Simulation summary

bcc Cr(100)/rock-salt MgO(100) junction, fit 2 by r2SCAN+rVV10 (remark: this method failed a lab check: work of separation) => work of separation (WoS) 0.768 J/m²
cubic ZnSe(110) deposited on monoclinic BiScO₃(010) by r2SCAN+rVV10 with HSE06 band edges => band offset VBM(film) − VBM(substrate) 1.29 eV, band offset CBM(film) − CBM(substrate) 0.0495 eV
Ga₃TlO₆ (Pna2₁, #33) by r2SCAN+rVV10 => shear modulus 53 GPa, Young modulus 144 GPa
Cmce Ga(100) on P-3m1 CaI2(0001) by r2SCAN+rVV10 (remark: this method failed a lab check: work of separation) => work of separation (WoS) 0.247 J/m²
WVB₃ (Cmcm, #63) by the RPA on formation and cohesion (on r2SCAN's orbitals) => formation energy from exact exchange plus RPA correlation (EXX+RPA) -0.56 eV/atom
MoTe2 on TiNBr by r2SCAN+rVV10 (remark: unreliable, as it has next to no gap) => interlayer adhesion energy 14.9 meV Å⁻², vdW gap width 3.67 angstrom, interface dipole Δ -0.998 eV
cubic KMgF₃(100) deposited on cubic SrN₂O₆(100) by r2SCAN+rVV10 with HSE06 band edges => band offset VBM(film) − VBM(substrate) -1.13 eV, band offset CBM(film) − CBM(substrate) 2.88 eV
β-Al0.5Ga1.5O3/β-Al1.5Ga0.5O3 on β-Al1.5Ga0.5O3(−201) by a dielectric-dependent hybrid+SOC (remark: this method failed a lab check: barrier for holes) => band offset VBM(first layer) − VBM(second layer) 0.337 eV
Ru(0001) on TiN(110) (rock salt structure) by r2SCAN+rVV10 => interfacial cleavage energy 4.17 J/m², min(W_sep, 2γ_metal) 4.17 J/m², contact angle (CA) 73.4 degrees, interfacial spacing d 2.00 angstrom
trigonal SiTe₂(0001) on a cubic ZnS(111)B substrate, fit 3 by r2SCAN+rVV10 with HSE06 band edges (remark: this method failed a lab check: a barrier's change between two metals on one substrate) => E_c − E_F at the interface 2.92 eV, E_F − E_v at the interface 0.484 eV
Fm-3m Pt(110) on Pnma CaSnO3(100), fit 2 by r2SCAN+rVV10 => shortest nearest-neighbor distance across the interface 1.97 angstrom, interface dipole Δ -0.186 eV
cubic ScSb(100)/orthorhombic Zn₂SnO₄(010) [spinel (110)] junction by r2SCAN+rVV10 (remark: this method failed a lab check: work of separation) => work of separation (WoS) 2.04 J/m²
cubic CsCl(100)/tetragonal Pb₂ZrTiO₆(110) [perovskite (100)] junction by r2SCAN+rVV10 => work of separation (WoS) 0.555 J/m², shortest nearest-neighbor distance across the interface 2.62 angstrom, interface dipole Δ 0.0131 eV
trigonal MgCl₂(0001)/cubic CdTe(110) junction by r2SCAN+rVV10 => work of separation (WoS) 0.136 J/m², shortest nearest-neighbor distance across the interface 3.76 angstrom, interface dipole Δ -0.0710 eV
fcc La by r2SCAN meta-GGA => shear modulus 11 GPa, Young modulus 28 GPa [observed: La (P63/mmc): Young's modulus = 38.4 GPa (low reliability); La (α, dhcp, P63/mmc): shear modulus = 14.3 GPa]
eta-Co₂Ti₄O by r2SCAN meta-GGA => shear modulus 94 GPa, Young modulus 242 GPa
Pm-3m BaZrO3(100) on Fm-3m Ba2MgWO6(100) by r2SCAN+rVV10 => work of separation (WoS) 2.69 J/m², shortest nearest-neighbor distance across the interface 2.04 angstrom, interface dipole Δ 1.84 eV
fcc Rh(100) on an orthorhombic AlGaN₂(010) [wurtzite (10-10)] substrate by r2SCAN+rVV10 with HSE06 band edges (remark: this method failed a lab check: a barrier's change between two metals on one substrate) => E_c − E_F at the interface 2.42 eV, E_F − E_v at the interface 1.97 eV
cubic SrMg(110) on a hexagonal AlN(101̄0) substrate by r2SCAN+rVV10 with HSE06 band edges (remark: this method failed a lab check: a barrier's change between two metals on one substrate) => E_c − E_F at the interface 2.61 eV, E_F − E_v at the interface 3.03 eV
W(110) deposited on Ga-ended 211 MAX-type Ti₂GaC(0001) by r2SCAN+rVV10 => interfacial cleavage energy 4.72 J/m², min(W_sep, 2γ_metal) 4.72 J/m², contact angle (CA) 78.0 degrees, interfacial spacing d 2.12 angstrom
P2/c ScNbO4(010) on F-43m CdTe(110) by r2SCAN+rVV10 => work of separation (WoS) 0.285 J/m², shortest nearest-neighbor distance across the interface 2.39 angstrom, interface dipole Δ -0.232 eV
cubic KMgF₃(100) deposited on TiO₂(112) [I4₁/amd] by r2SCAN+rVV10 with HSE06 band edges => band offset VBM(film) − VBM(substrate) -0.275 eV, band offset CBM(film) − CBM(substrate) 5.93 eV
C49 ZrSi₂(010)/orthorhombic AlGaN₂(010) [wurtzite (10-10)] junction, fit 2 by r2SCAN+rVV10 (remark: this method failed a lab check: work of separation) => work of separation (WoS) 2.62 J/m²
Au₂Ag₄Ca₄O₉ (P3̄, #147), no spin by r2SCAN meta-GGA => E_f -1.29 eV/atom
γ′-Cu₃Al(100)/B20 PdGa(110) junction by r2SCAN+rVV10 => work of separation (WoS) 2.73 J/m², shortest nearest-neighbor distance across the interface 2.40 angstrom, Φ(film) − Φ(substrate) 0.358 eV
P4/nmm PbClF(001) on P63mc CdS(10-10) by r2SCAN+rVV10 => work of separation (WoS) 0.340 J/m², shortest nearest-neighbor distance across the interface 3.01 angstrom, interface dipole Δ 0.189 eV
monoclinic Ga₂O₃(100)/cubic CuI(100) junction by r2SCAN+rVV10 => work of separation (WoS) 0.371 J/m², shortest nearest-neighbor distance across the interface 2.07 angstrom, interface dipole Δ -0.906 eV
cubic BaO(100) deposited on orthorhombic Bi₂SiO₅(110), fit 2 by r2SCAN+rVV10 with HSE06 band edges => band offset VBM(film) − VBM(substrate) 1.30 eV, band offset CBM(film) − CBM(substrate) 0.786 eV
FeB-type YPt (Pnma) by r2SCAN meta-GGA => mass per unit volume 10.69 g cm⁻³, energy above the convex hull of competing phases -95 meV per atom, cohesion energy 6.25 eV/atom, density of states at the Fermi level 0.57 per eV per atom
hexagonal AlN(112̄0) deposited on cubic Mg₂Sn(111) by r2SCAN+rVV10 with HSE06 band edges => band offset VBM(film) − VBM(substrate) -3.38 eV, band offset CBM(film) − CBM(substrate) 2.23 eV
PdTe₂ contact to 1L antimonene by r2SCAN+rVV10 => work of adhesion W_adh for rigid separation 0.446 J/m², height of the monolayer above the substrate surface 2.74 angstrom, contact work function 4.81 eV, ΔE_vac on adding the sheet -0.452 eV
GeSn (12.5% Sn)/SiSn (3.125% Sn) heterojunction, pseudomorphic on Si₀.₈₇₅Sn₀.₁₂₅(110) by HSE06+SOC => band offset VBM(first layer) − VBM(second layer) 0.960 eV, calculated band gap E_g of the first layer 0.150 eV, calculated band gap E_g of the second layer 0.925 eV